DFT results

Within transition-state theory on r2SCAN+rVV10, the reaction RuO4 → RuO3* + O* at a full inhibitor layer of trichloro(propyl)silane (bound by Si(nPr)Cl3 → SiC3H7Cl2* + Cl*; 2.0 per nm²), less one molecule per cell, on clean Cu(111) surface (1.48 nm² cell, gas at 10 Pa) (remark: not checked against measurements; the inhibitors move aside, over an unknown barrier; with estimated vibrations) is found to have a Arrhenius activation energy of the reaction from the adsorbed state (250 °C) of 0.73 eV, a log10 of the prefactor of the reaction from the adsorbed state in s⁻¹ (250 °C) of 13.2, a log10 of the rate constant of the reaction from the adsorbed state in s⁻¹ (250 °C) of 6.2, a log10 of the reverse rate constant in s⁻¹ (250 °C) of 11.0 and a log10 of the forward rate per site in s⁻¹, ignoring the reverse reaction (250 °C) of 4.2. Within HSE06, a Li interstitial defect in cubic diamond (carbon) (charge -1) (remark: from a small supercell, whose images affect the defect strongly) is found to have a distance from Li to C (the nearest C) of 1.60 Å, a stretching force constant between Li and C (the nearest C) of 17.8 eV/Å², a distance from Li to C (the 2nd nearest C) of 1.63 Å, a stretching force constant between Li and C (the 2nd nearest C) of 16.9 eV/Å², a distance from Li to C (the 3rd to 5th nearest C) of 1.73 Å and a stretching force constant between Li and C (the 3rd to 5th nearest C) of 10.5 eV/Å².